DFT results

amorphous In-Ga-Zn oxide (In:Ga:Zn = 2:1:3), O atom (of a hydroxyl; neighbours Zn at 1.95 Å (which has 4 O), Zn at 2.03 Å (5 O), In at 2.40 Å (5 O); H at 0.970 Å; 0.97 Å from the defect) at interstitial H (charge -1; as a hydroxyl; nearest metals Zn at 2.5 Å, Zn at 2.5 Å, In at 2.7 Å, Ga at 2.7 Å and Zn at 3.2 Å); HSE06 ΔSCF on r2SCAN geometries (remark: a learned potential made the glass; it may ionize in a larger cell; metals trap two of the electrons, and in HSE06 such forms are almost never as stable as charge +1; without the cell's charged background, about 0.2 eV higher per unit of positive charge); O 1s core-level binding energy shift relative to the O average in the defect-free film: 1.88 eV
Si–N bond cleavage by H₃PO₄ together with H₃O⁺ in the silicon nitride cluster model Si(NH₂)F₂-NHSiH₃ in aqueous solution, 3 further explicit waters, etchant at 1 mol/L, its parts already together, associative path; PBE0-D3(BJ)/SMD//B3LYP-D4 (remark: this method missed its lab check); complexation free energy at 25 °C (reactant complex minus separated reactants): 11.5 kJ/mol; Gibbs free energy of the first intermediate (adduct) relative to the separated reactants at 25 °C: -33.8 kJ/mol; relative Gibbs energy of TS2 (hydrogen transfer, 25 °C, separated reactants as zero): -10.1 kJ/mol; Gibbs free energy of the second intermediate (adduct) relative to the separated reactants at 25 °C: -41.9 kJ/mol; ΔG(TS3, Si–O formation) vs. separated reactants at 25 °C: -17.2 kJ/mol; ΔG(INT3, adduct) vs. separated reactants at 25 °C: -71.2 kJ/mol
rutile (TiO₂), substitutional Fe impurity at the Ti site, charge -1, spin 5/2, about D2h symmetry, nucleus: Ti with 6 O at 1.92 to 2.00 Å, 2.96 Å from the atom with the most spin, mean of 2 alike; r2SCAN on HSE06 geometries; net spin within the atom's Voronoi cell: 0.003 electrons
Ir(111) surface, no adsorbates or surface termination groups, reaction Ru(EtCp)2 → C14H17Ru* + H* (dissociative adsorption), 1.02 nm² cell; RPBE//r2SCAN+rVV10 (remark: not checked against measurements; the product has a lower form); E_rxn at the most stable site found (product vs. separated reactants): 1.28 eV
Rh(111) surface step CH₃CH₂I(a) → C₂H₅(a) + I(a) (1.9 MeCp/nm² preadsorbed), 1.57 nm² cell; RPBE//rev-vdW-DF2 (remark: the clean surface's cell may differ in width); coverage-induced shift of the transition-state energy from its clean-surface value, both relative to the gas phase: 0.43 eV
the reaction Al(CH3)3* → Al(CH3)2* + CH3* on Mo(321) precovered with 7.2 CH3 per nm², 1.11 nm² cell; harmonic transition-state theory on RPBE//rev-vdW-DF2 (remark: the saddle has no imaginary mode on a rigid slab; the layer rearranges into a higher form than its reference, and a lower one may exist; the search may have missed a lower arrangement of the layer; may be too fast, as any rise to the separated fragments isn't counted); log10 of the probability of reaction per impinging gas molecule at 300 °C, provided the layer does not block it: -27.1
pristine (101̄0)-oriented slab of wurtzite-phase ZnO, C atom (in C2H6N; bonded to 3 H and N; one of 4 alike) of the adsorbed product of the step Hf(NMe2)3* → Hf(NMe2)2* + NMe2* (earlier: Hf(NMe2)4 dissociates at its bond to NMe2), coverage 0.75 per nm²; HSE06 ΔSCF on r2SCAN+rVV10 geometries (remark: not checked against measurements; bonds had lengthened beforehand, which the equation doesn't show; the product may have lower forms); core-level C 1s binding-energy shift relative to C bonded to 3 H and N in gaseous Hf(NMe2)4, a mean over 8 such atoms: -0.24 eV
Cu (space group Fm3̄m, #225), Os_Cu at the 60° 1/2⟨110⟩ dislocation, Burgers vector 1/2⟨110⟩, line along ⟨110⟩, glide plane (111), one defect per 7.6 Å of line; RPBE on PBEsol geometries (remark: the same calculation in r2SCAN missed its lab check); defect–dislocation binding energy, positive for attraction: 0.00 eV
Co (space group Fm3̄m, #225), Mn_Co–F_Co pair (with F off-center), 108-site supercell; PBEsol on rescaled r2SCAN geometries (remark: not checked against measurements; may include binding to the vacancy beside F; only an order of magnitude, with no vibrational entropy); base-10 logarithm of the mass-action constant for pair formation at 100 °C (dilute solution, concentrations per host atom): 4.2; base-10 logarithm of the mass-action constant for pair formation at 400 °C (dilute solution, concentrations per host atom): 2.6
amorphous SiOₓ with x = 1.5 (modelled as Si44O66), reaction Si-O + H2 → Si-H + H-O of one molecule with one Si-O bond, mean over 3 typical bonds; PBE0-D3(BJ) on r2SCAN+rVV10 geometries (remark: the same calculation in r2SCAN+rVV10 missed its lab check on reaction energies; the glass is a bond-switching model; at some sites the attacked bond doesn't fully break); energy of the product minus that of the free molecule plus the empty glass: 1.58 eV
3C-SiC (space group F4̄3m, #216), substitutional Cl impurity at the C site, charge +2, 1 unpaired electron, no free-carrier scattering, 1e20 defects/cm³; PBEsol (partly with r2SCAN force constants) + T-matrix and Boltzmann transport (remark: the same calculation in r2SCAN missed its lab check on dopants that give free carriers; leaves out scattering by the defect's spin or reorientation; from a small supercell, whose images affect the defect strongly); mean rate of pure mass-difference scattering of phonons by defects at 2 THz: 0.055 ns⁻¹; mean rate of pure mass-difference scattering of phonons by defects at 3 THz: 0.32 ns⁻¹; mean rate of pure mass-difference scattering of phonons by defects at 4 THz: 1.2 ns⁻¹; mean rate of pure mass-difference scattering of phonons by defects at 6 THz: 12 ns⁻¹; mean rate of pure mass-difference scattering of phonons by defects at 8 THz: 45 ns⁻¹; mean rate of pure mass-difference scattering of phonons by defects at 12 THz: 20 ns⁻¹
zinc-blende GaP (space group F-43m), Mn migration by the interstitial mechanism, path: the lowest for long-range travel, charge +2; r2SCAN meta-GGA (remark: not checked against measurements); E_mig: 0.92 eV; migration volume (positive if pressure raises the barrier): 3.7 Å³; slope of migration energy vs. tensile biaxial strain in the (001) plane: -24 meV/%; (∂Em/∂ε)_min over orientations, uniaxial stress along [110], tension positive: -22 meV/%; (∂Em/∂ε)_max over orientations, uniaxial stress along [110], tension positive: -1 meV/%
ordered Hf₀.₅Zr₀.₅O₂ (space group Pc, #7), substitutional Au impurity at the Hf site, net spin 1 μB at charge -2 and 0 μB at charge -3; r2SCAN meta-GGA (remark: it has rearranged away from the named sites; one vibration describes it poorly; such barriers missed their lab check, and real ones can be far lower); height of the crossing point above the initial-state minimum in the configuration coordinate diagram, electron capture at q = -2: 0.19 eV; ΔEb for e⁻ capture (Marcus), initial charge state -2: 0.03 eV
amorphous Ga-Zn oxide (Ga:Zn = 1:1), O atom (neighbours Ga at 1.81 Å (which has 4 O), Zn at 1.90 Å (4 O), Zn at 1.99 Å (4 O)), defect-free, quenched sample 6; r2SCAN ΔSCF (remark: not checked against measurements; a learned potential made the glass); O 1s core-level binding energy shift relative to the O average in the defect-free film: -0.13 eV
P-4m2 GaAlAs₂ with 6.8×10²⁰ Zn atoms/cm³ occupying 6.25% of the Al positions, ordered alloy, periodic array of neutral dopants, at the undoped r2SCAN lattice, no spin-orbit coupling; r2SCAN meta-GGA (remark: not checked against measurements); valence band maximum relative to the Fermi level in the undoped crystal with the same hole density and a uniform neutralising background: 0.185 eV
a-InZnO (In:Zn = 5:1), O atom (bonded to 4 In at 2.10 to 2.49 Å), defect-free, quenched sample 6; HSE06 on r2SCAN geometries (remark: such values missed their lab check; a learned potential made the glass); ¹⁷O NMR quadrupolar coupling parameter C_Q: -3.27 MHz